Compound  Symmetry  Case  Functional  Result
K2RhInH6  R-3m  -  a calculation of effective masses (r2SCAN on HSE06's structure, without spin-orbit coupling)  mean hole mass 0.23 mₑ; density-of-states mass of the electrons 1.61 mₑ; electron mass in the lightest direction 0.52 mₑ; electron mass in the heaviest direction 0.93 mₑ; electrons' distance to the next band at their edge 0.30 eV; density-of-states mass of the holes 0.59 mₑ
KLi2As  Pmmn  -  HSE06  formation energy -0.67 eV per atom
SrGa2I4  I4/mmm  start: r²SCAN  GW (G0W0@r2SCAN)  calculated band gap 2.62 eV
wolframite-type ScTaO4  -  -  an independent-particle absorption spectrum (r2SCAN, shifted to HSE06's gap)  photon energy at which absorption reaches 1 per μm 5.90 eV; electronic permittivity by independent particles 4.34; spread of the onset of absorption between polarisations 0.11 eV; absorption coefficient at 589 nm 0.00 per μm; birefringence at 589 nm 0.088; calculated height of the onset of absorption above the band gap 0.06 eV
CaCu2Zn3  P6/mmm  -  r2SCAN  volume 16.1 Å³ per atom
Mo6IrSi  Pm-3  wavelength: 633, thickness: 10  r2SCAN, from the optical spectrum  plasma energy of the free electrons 3.80 eV
Li8Hg  P-31m  O(i)  r2SCAN  binding energy of one added O atom 5.58 eV; volume that one added O atom takes up 0.8 Å³; change of the cell's net moment with one O atom added 0.00 μB
ZnSiTe3  C2221  -  G0W0 with spin-orbit coupling  calculated band gap 1.63 eV
FeIn2GaTe4  C2  -  r2SCAN+rVV10  volume 29.7 Å³ per atom
LaPtGe2  Cmcm  -  r2SCAN  formation energy -1.01 eV per atom
CuSiSe2Br  Pmn2_1  -  r2SCAN+D4  density-of-states mass of the electrons 2.11 mₑ; electrons' least distance to the next band, among the states near their edge 0.00 eV; electron mass in the lightest direction 0.14 mₑ; electron mass in the heaviest direction 5.58 mₑ; electrons' distance to the next band at their edge 0.15 eV; density-of-states mass of the holes 1.35 mₑ
KNa2PO4  P-1  -  r2SCAN+rVV10  density 2.75 g/cm³; energy above competing phases 8 meV/atom; cohesive energy 4.67 eV/atom
SrIrB  P-6m2  -  r2SCAN  density 8.77 g/cm³; energy above competing phases 135 meV/atom; cohesive energy 5.51 eV/atom; states at Fermi level 0.23 per eV per atom
AgTaO3  R-3c  -  DD-r2SCANH with spin-orbit coupling  calculated band gap 3.72 eV
Sn(NH3)F2  Cm  -  HSE06+D3  formation energy -1.23 eV per atom
In2SeS  R-3m  -  PBE  volume 24.5 Å³ per atom
Sc2(CN2)3  R-3c  -  r2SCAN  electronic permittivity 4.33; lowest optical vibration at Γ 77 cm⁻¹; highest vibration at Γ, with the longitudinal shift 2275 cm⁻¹
TmCo3B2  P6/mmm  -  r2SCAN  mean linear thermal expansion at 300 K in the full quasi-harmonic approximation by r2SCAN 8.3 10⁻⁶/K; share of the positive part of the expansion at 300 K that modes with a negative Grüneisen parameter cancel, by r2SCAN 0.0 %
CaIrSb  Pnma  -  r2SCAN  volume 21.6 Å³ per atom
Sc2NbC2  P3m1  -  r2SCAN+rVV10  spin polarisation of the current, negative for the minority spin 0.0 %; root-mean-square Fermi velocity 3.51 10⁵ m/s; lowest plasma frequency of any direction 0.33 eV; resistivity times mean free path 25.5 10⁻¹⁶ Ω m²; resistivity times mean free path, along the best axis 17.1 10⁻¹⁶ Ω m²; highest plasma frequency of any direction 3.32 eV
LiInSe2  R-3m  -  r2SCAN+rVV10  magnetic moment 0.00 μB per atom
YSiH  I41/amd  -  r2SCAN  resistivity at 300 K of a square wire 8 nm wide in r2SCAN 73.2 μΩ cm
CaTeBrF  P2_1/m  -  r2SCAN+rVV10  width of the clear window above the lowest plasmon 0.06 eV; width of the hyperbolic range of photon energy 0.97 eV; chroma C* 9; lightness L* 57; redness a* -9; yellowness b* -2
YCu2Ge2  I4/mmm  -  PBEsol  phonon-limited resistivity at 300 K 12.6 μΩ cm